Simulation summary

We ran PBEsol+DMFT on a Hf-on-Fe substitution (Hf_Fe) (next to 4 Fe and 4 Si) in D03 triiron silicide (1 out of 24) and found that its largest screened d-shell local moment in the paramagnetic phase is 2.360 Bohr magnetons and its maximum equal-time d-shell moment is 2.618 Bohr magnetons.

When AlMnS7Y3 (No. 173) is calculated with PBEsol+DMFT (remark: not the ground state), the largest screened d-shell local moment in the paramagnetic phase is 4.666 Bohr magnetons and the maximum equal-time d-shell moment is 4.702 Bohr magnetons.

When a Pt-on-Ni substitution (Pt_Ni) (site 3 of 4) in Ni7Pd (No. 123) (x_Pt = 14.3%) is calculated with PBEsol+DMFT, the largest screened d-shell local moment in the paramagnetic phase is 0.441 Bohr magnetons and the maximum equal-time d-shell moment is 1.056 Bohr magnetons.

We ran PBEsol+DMFT on ilmenite nickel(II) titanate (No. 148) (remark: not the ground state) and found that its largest screened d-shell local moment in the paramagnetic phase is 1.855 Bohr magnetons and its maximum equal-time d-shell moment is 1.898 Bohr magnetons.

When a Ti-on-Sc substitution (Ti_Sc) in BiScSe3 (No. 160) (x_Ti = 25%) is calculated with PBEsol+DMFT, the largest screened d-shell local moment in the paramagnetic phase is 0.973 Bohr magnetons and the maximum equal-time d-shell moment is 1.540 Bohr magnetons.

When MoSTe (No. 187) is calculated with PBEsol+DMFT, the largest screened d-shell local moment in the paramagnetic phase is 0.092 Bohr magnetons and the maximum equal-time d-shell moment is 1.767 Bohr magnetons.

We ran PBEsol+DMFT on Ta2MoWSi2C6 (Cm) and found that its largest screened d-shell local moment in the paramagnetic phase is 0.212 Bohr magnetons, its maximum equal-time d-shell moment is 1.765 Bohr magnetons and its quasi-particle mass in units of the bare band mass is 1.058.

We ran PBEsol+DMFT on a (110)-oriented surface of Co8Ti (No. 139) (10.5-Å-thick slab) and found that its largest screened d-shell local moment in the paramagnetic phase is 1.344 Bohr magnetons, its maximum equal-time d-shell moment is 1.767 Bohr magnetons and its quasi-particle mass in units of the bare band mass is 3.151.

When MoNb2Si (No. 131) is calculated with PBEsol+DMFT, the largest screened d-shell local moment in the paramagnetic phase is 0.071 Bohr magnetons, the maximum equal-time d-shell moment is 1.754 Bohr magnetons and the quasi-particle mass in units of the bare band mass is 1.097.

We ran PBEsol+DMFT on MgMnSn (P4/nmm) and found that its largest screened d-shell local moment in the paramagnetic phase is 3.460 Bohr magnetons and its maximum equal-time d-shell moment is 3.609 Bohr magnetons.

When a (001)-oriented surface of O8Ti3V (No. 71) (9.7-Å-thick slab) is calculated with PBEsol+DMFT, the largest screened d-shell local moment in the paramagnetic phase is 1.897 Bohr magnetons and the maximum equal-time d-shell moment is 2.154 Bohr magnetons.

When the (111) surface of Mg2Rh6C (Fm-3m) (4.5 Å film) is calculated with PBEsol+DMFT, the largest screened d-shell local moment in the paramagnetic phase is 0.180 Bohr magnetons, the maximum equal-time d-shell moment is 1.227 Bohr magnetons and the quasi-particle mass in units of the bare band mass is 1.302.